Computed values

[r2SCAN-D4//ωB97X-D3(BJ)] gas-phase ion-pair formation e⁻ + Ta(NtBu)(OH) → Ta(NtBu)⁺ + OH⁻ + e⁻ (remark: not checked against measurements; a ground state's spin is unsure): thermochemical threshold energy at 0 K = 10.29 eV
[ωB97M-V//ωB97X-D3(BJ)] the gas-phase dissociative ionization e⁻ + Mo(NtBu)2(OH)2 → Mo(NtBu)2(OH) + OH⁺ + 2 e⁻ (remark: not checked against measurements): thermochemical threshold energy at 0 K = 17.27 eV
[CCSD(T)//ωB97X-D3(BJ)] electron-induced heterolytic cleavage NiFCl → NiF⁺ + Cl⁻ in the gas phase (remark: not checked against measurements): thermochemical threshold energy at 0 K = 9.90 eV
[PBE0-D3(BJ)//ωB97X-D3(BJ)] gas-phase dissociative ionization e⁻ + Ir(EtCp)(CO)2 → Ir(EtCp)(CO)⁺ + CO + 2 e⁻ (remark: not checked against measurements): thermochemical threshold energy at 0 K = 9.78 eV
[B2GP-PLYP-D3(BJ)//ωB97X-D3(BJ)] gas-phase ion-pair formation e⁻ + Al(iPr)Cl2 → AlCl2⁻ + iPr⁺ + e⁻ (remark: not checked against measurements): thermochemical threshold energy at 0 K = 8.16 eV
[ωB97M-V//ωB97X-D3(BJ)] the gas-phase ion-pair formation e⁻ + ScCl3(C2H4) → ScCl3⁻ + C2H4⁺ + e⁻ (remark: not checked against measurements; unsure, as CCSD(T) disagrees): thermochemical threshold energy at 0 K = 9.14 eV
[B2GP-PLYP-D3(BJ)//ωB97X-D3(BJ)] gas-phase dissociative electron attachment e⁻ + CF3CF=CH2 → CF3 + CH2=CF⁻, parent molecule: 2,3,3,3-tetrafluoropropene (remark: not checked against measurements): thermochemical threshold energy at 0 K = 3.04 eV
[r2SCAN-D4//ωB97X-D3(BJ)] process FNO₂(g) + e⁻ → FNO(g) + O⁺(g) + 2e⁻ (remark: not checked against measurements): thermochemical threshold energy at 0 K = 16.95 eV
[CCSD(T)//ωB97X-D3(BJ)] process AsOCl₂(g) + e⁻ → AsOCl(g) + Cl⁺(g) + 2e⁻ (remark: not checked against measurements): thermochemical threshold energy at 0 K = 14.04 eV
[PBE0-D3(BJ)//ωB97X-D3(BJ)] gas-phase dissociative ionization e⁻ + GaF3(thf) → GaF3⁺ + THF + 2 e⁻, thf: tetrahydrofuran (remark: not checked against measurements): thermochemical threshold energy at 0 K = 15.02 eV
[B2GP-PLYP-D3(BJ)//ωB97X-D3(BJ)] Ru(CO)⁻ formation through loss of neutral PH₃ in DEA to gaseous Ru(CO)(PH₃) (remark: not checked against measurements; a ground state's spin is unsure; spin-contaminated): thermochemical threshold energy at 0 K = 0.31 eV
[ωB97M-V//ωB97X-D3(BJ)] e + MoCl₂Br₃ → Br + MoCl₂Br₂+ + 2e (dissociative ionization, gas phase) (remark: not checked against measurements): thermochemical threshold energy at 0 K = 9.76 eV